First-principles data

Task: estimate the DFT (r2SCAN) result for BRe2 in C2/m.
Answer: bulk modulus B 388 GPa

Q: What does PBEsol, with the gap widened to HSE06's give for chalcopyrite AlCuS2 (carriers: electrons)?
A: The ε∞ (scissor-corrected to the HSE06 gap) is 5.5 and the static dielectric constant ε0 with a scissor correction to the HSE06 gap is 7.5.